With harmonic transition-state theory on optB88-vdW//rev-vdW-DF2, we obtain for the elementary step Ru(acac)2(CO)$_2$* → Ru(acac)2(CO)* + CO* on Ru(10-15) with 5.9 Si nm⁻² preadsorbed (1.69 nm² cell, acac: acetylacetonate) (remark: the same calculation in rev-vdW-DF2 missed its lab check on clean surfaces' barriers; may be too fast, as any rise to the separated fragments isn't counted) a log10 of the forward rate coefficient in s⁻¹ at 200 °C of 12.5, a log10 of the forward rate coefficient in s⁻¹ at 300 °C of 12.5, a log10 of the forward rate coefficient in s⁻¹ at 400 °C of 12.5 and a log10 of the reaction probability per incident gas molecule at 300 °C of 0.0.
With HSE06 on r²SCAN geometries, we obtain for an O atom (bonded to 3 In and 1 Zn; 3.39 Å from the defect) at an O vacancy with one H 3.5 Å away (charge -1; as H on metal; the missing O was bonded to 3 In and 1 Zn; the metals nearest to the vacant site are In at 1.9 Å, In at 2.2 Å, In at 2.2 Å, In at 2.4 Å and Zn at 2.9 Å) in a-InGaZnO (In:Ga:Zn = 4:2:3) (remark: such values missed their lab check; a learned potential made the glass; it may ionize in a larger cell; metals trap two of the electrons, and in HSE06 such forms are almost never as stable as charge +1) a ¹⁷O quadrupole coupling C_Q (eQV_zz/h) of 0.79 MHz.
Calculations on Ta at the Σ9 (114)[1-10] symmetric tilt grain boundary in bcc W (substituting for W, 1.17 solute atoms per nm²) with r²SCAN + Landauer transport (remark: this method missed its lab check on pure metals' clean boundaries; may not be converged) yield an impurity-induced excess boundary resistance (resistance × area) of 0 fΩ m², a specific resistance (resistance × area) of 1.32 fΩ m², a ⟨R⟩, average electron reflection probability of 53.4 % and an areal Landauer conductance of 0.4048 ×10¹⁵ S/m².
With ωB97M-V//ωB97X-D3(BJ), we obtain for the gas-phase oxidative addition Rh(hfac)(CO)2 + H2O → RhH(hfac)(OH)(CO)2 (hfac: hexafluoroacetylacetonate) (remark: this method missed its lab check on transition metals' reaction enthalpies) a heat of reaction ΔH at 298 K of 108.1 kJ mol⁻¹, a reaction Gibbs free energy (T = 100 °C, p = 1 bar) of 161.9 kJ mol⁻¹, a reaction Gibbs free energy (T = 200 °C, p = 1 bar) of 176.4 kJ mol⁻¹, a reaction Gibbs free energy (T = 300 °C, p = 1 bar) of 190.8 kJ mol⁻¹ and a reaction Gibbs free energy (T = 400 °C, p = 1 bar) of 204.9 kJ mol⁻¹.
Calculations on the band of the symmetric B-O stretch of OH bonded to B (mixed with the Si-O stretch of O bonded to B and Si; motion of the slab's own bonds; one mode per cell) at the reacting site before the step B-O-H* + Hf(NMe2)4 → B-O-Hf(NMe2)3* + HNMe2 (earlier: BCl3 binds at O-H and loses Cl as HCl, then H2O replaces the grafted group's Cl with OH, releasing HCl (twice)) on low-cristobalite SiO$_2$(101) (single-silanol coverage: 4.9 nm⁻²) (in-plane cell area of 1.6 nm²) with rev-vdW-DF2 (remark: such values missed their lab check in r2SCAN+rVV10; less sure, as it couples to atoms that were held) yield a harmonic wavenumber of 730 cm-1.
Calculations on a sodium-for-indium substitution (Na$_\text{In}$) in InAl$_3$P$_4$ (P-43m, #215) (ordered alloy) with r²SCAN with HSE06 band edges (remark: such peaks were too low in GaN) yield an emission maximum assuming radiative electron capture by a center of charge -1 of 1.12 eV.
Calculations on the Si–H bond-breaking reaction of the model silicon cluster SiH(SiH$_3$)F-H with OH⁻ in water (microsolvated by 3 extra waters, 1 mol/L etchant, associative route) with ωB97M-V/SMD//B3LYP-D4 (remark: this method missed its lab check; another path, with a much lower barrier, may be taken instead; rough, as its top isn't a saddle) yield a contribution of the gas-phase electronic energy to Δ‡G at T = 25 °C of 55.0 kJ mol⁻¹, a continuum solvation contribution to ΔG‡ at 25 °C of 11.9 kJ mol⁻¹, a vibrational zero-point term in the activation Gibbs energy at T = 25 °C of -19.9 kJ mol⁻¹, a thermal contribution to the activation enthalpy (excluding zero-point energy) at 25 °C of 1.0 kJ mol⁻¹ and a ΔG‡ − ΔH‡ at 25 °C (entropic term, −TΔS‡) of -5.8 kJ mol⁻¹.
With r²SCAN molecular dynamics, we obtain for a PKA on the N sublattice of gallium nitride (GaN) (P6$_3$mc, #186) (wurtzite lattice, 4 Ga nearest neighbours, simulation cell of 192 atoms at 0 K, initial velocity at roughly 3° to [000-1] and 3° to the direction towards a bonded neighbour, along a line passing 0.1 Å from the Ga atom 1.9 Å in front, a single 74 eV recoil event) (remark: the pseudopotentials are a few % off in the closest collision) an instantaneous KE of the primary recoil (t = 293.17 fs) of 0.06 eV, an instantaneous KE of the primary recoil (t = 437.86 fs) of 0.13 eV and an instantaneous KE of the primary recoil (t = 657.65 fs) of 0.02 eV.